r²SCAN gives an In atom (neighbours O at 2.08, 2.12, 2.12, 2.18 and 2.23 Å; nearest metal Ga at 2.92 Å; 4.0 Å from the defect) at an O vacancy (charge +1; the missing O was bonded to 1 In, 1 Ga and 1 Zn; nearest metals In at 1.9 Å, Zn at 2.0 Å, Ga at 2.6 Å, Ga at 3.7 Å and Ga at 3.9 Å) in amorphous oxide with a metal composition of In:Ga:Zn = 1:2:1 (remark: not checked against measurements; a learned potential made the glass; this method's Ga and In couplings were 30 to 70% too small in two measured radicals; the isotropic part lacks core polarization; this form is never the stable one in HSE06) a Fermi contact term for ¹¹⁵In of 21.9 MHz, a ¹¹⁵In A-tensor principal value (smallest by absolute value) of 21.2 MHz, a principal hyperfine parameter A_ii of ¹¹⁵In (second largest in magnitude) of 21.4 MHz and an A_max(¹¹⁵In) (hyperfine principal value of largest magnitude) of 23.3 MHz. r²SCAN predicts that an O atom (neighbours Ga at 1.80 Å (which has 3 O), Ga at 1.85 Å (3 O), Zn at 2.03 Å (4 O); 2.58 Å from the defect) at an O vacancy holding one H (charge -1; as H on metal; the missing O was bonded to 1 Ga and 3 Zn; nearest metals Ga at 1.8 Å, Zn at 1.9 Å, Zn at 2.2 Å, Zn at 2.6 Å and Zn at 3.3 Å) in amorphous In-Ga-Zn oxide (In:Ga:Zn = 1:3:6) (remark: not checked against measurements; a learned potential made the glass; metals trap two of the electrons, and in HSE06 such forms are almost never as stable as charge +1; without the cell's charged background, about 0.2 eV higher per unit of positive charge; with the core hole its sign may differ) has an initial-state ΔBE(O 1s) vs. the O mean in the defect-free film of 0.15 eV and an initial-state oxygen 1s core-electron binding energy minus that of the same atom without the defect of 0.34 eV. DD-RSH-CAM gives interstitial Mo in monoclinic HfO2 (P21/c) (remark: a lower state may be missing; less sure for a partly filled d or f shell; this method missed its lab check) a (+1/+2) level relative to the valence band maximum of 4.25 eV, a (+1/+2) level's depth below the conduction band minimum of 2.53 eV, a (0/+1) level relative to the valence band maximum of 5.22 eV and a (0/+1) level's depth below the conduction band minimum of 1.56 eV. r²SCAN predicts that an O atom (of a hydroxyl; neighbours Zn at 1.96 Å (which has 4 O), Zn at 2.01 Å (5 O); H at 0.968 Å; 0.97 Å from the defect) at an O vacancy holding two H (charge +2; as one H on metal and a hydroxyl; the missing O was bonded to 1 In, 1 Ga and 1 Zn; nearest metals In at 2.0 Å, Ga at 2.0 Å, Zn at 2.5 Å, Zn at 2.9 Å and Ga at 2.9 Å) in a-InGaZnO4 model prepared by cooling at 3 K/ps (remark: such values missed their lab check; a learned potential made the glass) has a ¹⁷O quadrupole coupling constant (C_Q) of -6.85 MHz and a quadrupole asymmetry parameter η of 0.19. r²SCAN+rVV10 predicts that TiI4 adsorbed on Ru(0001), with a full layer of H in fcc hollows (coverage 0.99 per nm², intact) has an adsorbate charge state from Bader charge analysis (net charge, electron gain negative) of 0.00 e and a change in surface work function due to the adsorbate of -0.04 eV. scalar-relativistic LDA predicts that the chlorine–zirconium neutral-atom pair in isolation (lowest state identified, atoms colliding head-on, vs. initial relative kinetic energy) (remark: not checked against measurements) has a distance of closest approach at 1 eV of 1.676 Å, a distance of closest approach at 3 eV of 1.626 Å, a distance of closest approach at 10 eV of 1.499 Å, a distance of closest approach at 30 eV of 1.308 Å, a distance of closest approach at 100 eV of 1.038 Å and a distance of closest approach at 300 eV of 0.791 Å. RPBE//rev-vdW-DF2 predicts that a single Mo adatom on Mo(110) with O preadsorbed at 10.7 × 10¹⁴ atoms/cm² (A = 1.12 nm²) (remark: the same calculation in rev-vdW-DF2 missed its lab check on clean surfaces; the layer has a lower arrangement that the search missed) has a formation energy relative to the Mo bulk phase of 1.68 eV and an adsorption energy relative to that on the clean surface (positive = destabilized) of 0.69 eV. PBEsol gives Mg-doped polar orthorhombic HfO2 (Pca2₁) with Mg on 6.25% of cation sites and charge-compensating vacancies on 3.12% of O sites (σ = 0, one Hf30Mg2O62 SQS supercell, coherent polarization reversal with polar/spacer layer exchange) (remark: the same calculation in r2SCAN+rVV10 missed its lab check; another path to the same state is lower; real films switch at far lower fields) a forward intrinsic coercive field (maximum-slope estimate from the switching path) of 18.6 MV/cm and a backward intrinsic coercive field (maximum-slope estimate from the switching path) of 16.0 MV/cm. r²SCAN gives interstitial B at the (112)[1-10] symmetric tilt grain boundary in θ-CuAl2 (1.21 solute atoms per nm²) (remark: not checked against measurements; may include another fault beside the boundary; a lower structure may exist; the solute's site lies off the boundary plane; the functionals disagree on the sign) a segregation energy relative to the equivalent site in bulk CuAl2 (negative if bound), most stable site of -0.01 eV. a collision-limit estimate on ωB97M-V//PBE0-D3(BJ) predicts that the gas-phase reaction AlCl(NH2)2 → AlCl(NH2) + NH2 (remark: not checked against measurements) has an upper limit of log10 k∞ (k∞ in s⁻¹) at 200 °C of -31.9, an upper limit of log10 k∞ (k∞ in s⁻¹) at 300 °C of -23.1 and an upper limit of log10 k∞ (k∞ in s⁻¹) at 400 °C of -17.0. LAK on r²SCAN geometries gives a Zn atom (bonded to 4 O; 3.85 Å from the defect) at an O vacancy holding one H (charge -1; as H on metal; the missing O was bonded to 1 In and 3 Zn; nearest metals Zn at 1.9 Å, Zn at 2.0 Å, Zn at 2.1 Å, In at 2.1 Å and Zn at 3.0 Å) in In-Zn-O in the amorphous phase (In:Zn at. ratio 1:3) (remark: such values missed their lab check; a learned potential made the glass; it may ionize in a larger cell; metals trap two of the electrons, and in HSE06 such forms are almost never as stable as charge +1) a ⁶⁷Zn quadrupole coupling C_Q (eQV_zz/h) of 35.5 MHz. scalar-relativistic r²SCAN gives the carbon–barium neutral-atom pair in isolation (pair potential normalized to the Coulomb repulsion of the bare nuclei, lowest electronic state obtained) (remark: not checked against measurements) a ratio of the interatomic potential to the unscreened nuclear Coulomb repulsion at 1.6 Å of 0.000196, a ratio of the interatomic potential to the unscreened nuclear Coulomb repulsion at 1.8 Å of -0.000609 and a ratio of the interatomic potential to the unscreened nuclear Coulomb repulsion at 2 Å of -0.00110. r²SCAN+rVV10 gives polar orthorhombic (Pca21) HfO2 with Si on 6.25% of the cation sites ((001) film at 0% biaxial strain, one quasi-random Hf30Si2O64 cell, single domain, axis 1 the long one and 3 along the polarization as counted from fluorite) (remark: not checked against measurements) an elastic tensor component C11 of 306 GPa, an elastic tensor component C22 of 393 GPa, an elastic tensor component C33 of 390 GPa, an elastic tensor component C23 of 137 GPa, an elastic tensor component C13 of 85 GPa and an elastic tensor component C12 of 125 GPa. r²SCAN molecular dynamics gives the recoil ejection of OH from the surface of amorphous Si2N2O with 1.7 NH2, 3.4 OH and 3.4 NH per nm² (kick along the outward normal to the group OH as a whole, which has 1 O-Si bond to the surface and whose O lies 1.02 Å below the highest atom, 1.18 nm² cell at 0 K) (remark: not checked against measurements; a learned potential made the glass) an estimated final outward KE of escaped OH following a recoil of 7.624 eV of 0.30 eV and an estimated final outward KE of escaped OH following a recoil of 8.7 eV of 1.60 eV. r²SCAN gives Zn-Ti co-doped wurtzite AlN with 12.5% Zn and 12.5% Ti on the cation sites (0 GPa, Al36Zn6Ti6N48 quasirandom supercell, single configuration) a longitudinal acoustic velocity along c (open circuit) of 9.43 km s⁻¹. HISS + transition-state theory with a kT/h prefactor predicts that a Si dangling bond (backed by two Si and one O) near the interface of Al2O3 on Si(001) (0.6 Å into the Si from interface 2, the lower (001) face of Si against Al2O3, total charge +1, reaction: Si-H + H on an anion → bare Si + H2) (remark: one path at one site in one model; the reactants have a lower arrangement; the same calculation in HSE06 missed its lab check) has a log10(k_forward [s⁻¹]), ZPE included, at 125 °C of 8.0 and a log10(k_forward [s⁻¹]), ZPE included, at 400 °C of 10.2. DD-RSH-CAM predicts that Rh_{Al} in cubic aluminum arsenide has an emission FWHM at 300 K for electron capture in charge state +1 of 0.31 eV. r²SCAN gives an O atom (bonded to 3 Ga; 3.13 Å from the defect) at interstitial H (charge +1; as a hydroxyl; nearest metals Ga at 2.3 Å, Ga at 2.4 Å, Ga at 2.5 Å, In at 3.1 Å and In at 3.2 Å) in In-Ga-O in the amorphous phase (In:Ga at. ratio 1:5) (remark: not checked against measurements; a learned potential made the glass; without the cell's charged background, about 0.2 eV higher per unit of positive charge; with the core hole its sign may differ) an initial-state ΔBE(O 1s) vs. the O mean in the defect-free film of 0.35 eV and an initial-state oxygen 1s core-electron binding energy minus that of the same atom without the defect of 0.02 eV. r²SCAN-D4//PBE0-D3(BJ) gives the gas-phase reaction MoO2F → MoOF + O (remark: not checked against measurements) a ΔH_rxn at 298 K of 632.7 kJ/mol. RPBE//rev-vdW-DF2 gives the reaction Rh(EtCp)(CO)* → Rh(EtCp)* + CO* on Rh(111) an E_a from the adsorbed reactant of 0.06 eV. r²SCAN-D4//ωB97X-D3(BJ) gives the gas-phase dissociative ionization e⁻ + SiH3(NEtMe) → SiH3 + NEtMe⁺ (rearranged) + 2 e⁻ (remark: not checked against measurements) a thermodynamic energy threshold E_thr at 0 K of 8.77 eV. r²SCAN+rVV10 gives the reaction RuO4 → RuO3* + O* at a full inhibitor layer of CF3COOH (bound by CF3COOH → C2O2F3* + ½ H2; 5.6 per nm²), less one molecule per cell, on bare TiN(100) slab (supercell area of 1.78 nm²) (remark: not checked against measurements) a transition-state energy relative to the separated reactants of -3.35 eV, a reaction barrier from the adsorbed state of 0.94 eV, a shift of the transition-state energy by the inhibitor, inhibited less uninhibited surface, each at its best site of 3.63 eV and a reaction energy from the separated reactants to the adsorbed products of -3.63 eV. HSE06 on r²SCAN geometries predicts that an O atom (neighbours Zn at 2.00 Å (which has 4 O), Zn at 2.05 Å (4 O), In at 2.14 Å (5 O), In at 2.29 Å (4 O); 2.5 Å from the defect) at an O vacancy (charge +1; the missing O was bonded to 3 In and 1 Ga; nearest metals In at 2.0 Å, In at 2.2 Å, In at 2.3 Å, Ga at 2.9 Å and Zn at 3.2 Å) in amorphous oxide with a metal composition of In:Ga:Zn = 3:1:2 (remark: not checked against measurements; a learned potential made the glass; this form is never the stable one in HSE06) has a ¹⁷O isotropic hfcc of -84.0 MHz, a smallest-magnitude principal value of the ¹⁷O hyperfine tensor of -67.0 MHz, a principal value of A(¹⁷O) with the second-largest magnitude of -67.0 MHz and a ¹⁷O hyperfine coupling A_zz (largest-magnitude principal value) of -119 MHz. HSE06 on r²SCAN geometries gives an O atom (bonded to 1 In, 1 Ga and 2 Zn; 2.76 Å from the defect) at interstitial H (charge -1; as H on metal; nearest metals Zn at 1.6 Å, Zn at 1.7 Å, Ga at 2.8 Å, Zn at 3.3 Å and Ga at 3.3 Å) in amorphous In-Ga-Zn oxide (In:Ga:Zn = 2:1:2) (remark: such values missed their lab check; a learned potential made the glass; usually not the lowest form at this charge) a ¹⁷O quadrupole coupling constant (C_Q) of 3.27 MHz. r²SCAN gives a Ga atom (bonded to 4 O; 3.18 Å from the defect) at interstitial H (charge -1; as H on metal; nearest metals Ga at 1.6 Å, Ga at 2.2 Å, Ga at 2.5 Å, Ga at 2.6 Å and Ga at 3.2 Å) in glassy Ga2O3 (remark: not checked against measurements; a learned potential made the glass; usually not the lowest form at this charge; includes a lasting rearrangement of the glass; without the cell's charged background, about 0.2 eV higher per unit of positive charge; with the core hole its sign may differ) an initial-state ΔBE(Ga 1s) vs. the Ga mean in the defect-free film of -0.40 eV and an initial-state gallium 1s core-electron binding energy minus that of the same atom without the defect of -0.30 eV. HSE06 (relaxed in HSE06) predicts that Cl on O's site in amorphous In-Ga-Zn oxide (In:Ga:Zn = 4:2:3) (at an O site originally bonded to In at 2.10 Å, In at 2.11 Å, In at 2.18 Å) (remark: a learned potential made the glass; not checked against measurements; one site in one model; may include the glass's own relaxation; includes a lasting rearrangement of the glass) has a (−1/+1) level's depth below the conduction band minimum of -1.28 eV. r²SCAN ΔSCF on HSE06 geometries gives an O atom (bonded to 3 Al at 1.70 to 1.88 Å; 5.0 Å from the defect's centre; 5.1 Å into the amorphous Al2O3 from the interface at the Ga face (0001) of GaN) at an O vacancy (charge 0; 3.6 Å into the amorphous Al2O3 from the interface at the Ga face (0001) of GaN) in a stack of Al2O3 film on the GaN(0001) substrate (remark: atoms' shifts narrowly missed their lab check; one small model of the interface; the glass has partly ordered) a change in the same atom's O 1s binding energy on introducing the defect of 0.01 eV. r²SCAN predicts that an In atom (with a share of the trapped electrons; neighbours O at 2.08, 2.14, 2.17 and 2.50 Å; nearest metal Ga at 2.55 Å; 2.19 Å from the defect) at an O vacancy (charge 0; the missing O was bonded to 1 In and 2 Ga; nearest metals Ga at 1.6 Å, In at 2.2 Å, Ga at 3.1 Å, Ga at 3.7 Å and In at 3.8 Å) in In-Ga-O in the amorphous phase (In:Ga at. ratio 1:1) (remark: not checked against measurements; a learned potential made the glass; with the core hole its sign may differ) has an initial-state ΔBE(In 1s) vs. the In mean in the defect-free film of -0.04 eV and an initial-state indium 1s core-electron binding energy minus that of the same atom without the defect of 0.06 eV. scalar-relativistic ωB97M-V predicts that the rubidium–technetium neutral-atom pair in isolation (spin treatment: unrestricted, state: lowest found) (remark: unlike r2SCAN's) has a net number of unpaired spins at a separation of 0.3 Å of 2, a net number of unpaired spins at a separation of 1.6 Å of 2, a net number of unpaired spins at a separation of 1.8 Å of 2 and a net number of unpaired spins at a separation of 2.2 Å of 2. RPBE on r²SCAN geometries gives Nb_Ru at the (112) APB in ruthenium aluminide (RuAl) (Pm-3m) (displacement vector 1/2[11-1], after lateral displacement from the ideal structure) (remark: not checked against measurements) an E_seg at the site nearest the fault plane, negative for binding of -0.923 eV. ωB97M-V//r²SCAN+rVV10 gives the reaction Si-H* + SiH2(NEt2)2 → Si-SiH2(NEt2)* + HNEt2 (ligand exchange on a hydrogen-ended surface) on Si(100)-(2×1), with one H on each dimer atom (1.18 nm² cell) (remark: not checked against measurements) an adsorption energy before reaction (negative if bound) of -0.78 eV, a ΔE_rxn from the separated reactants to the separated products of 0.12 eV and a reaction energy at the most stable site found, from separated reactants to separated products of 0.09 eV. r²SCAN gives an O atom (bonded to 3 In and 1 Ga; 2.83 Å from the defect) (the lower in shift of 2 such) at an O vacancy holding one H (charge +1; as H on metal; the missing O was bonded to 4 In; nearest metals In at 2.0 Å, In at 2.3 Å, In at 2.6 Å, In at 2.7 Å and Ga at 3.4 Å) in amorphous In-Ga-Zn oxide (In:Ga:Zn = 10:1:1) (remark: not checked against measurements; a learned potential made the glass; without the cell's charged background, about 0.2 eV higher per unit of positive charge; with the core hole its sign may differ) an initial-state ΔBE(O 1s) vs. the O mean in the defect-free film of -0.07 eV and an initial-state oxygen 1s core-electron binding energy minus that of the same atom without the defect of 0.32 eV.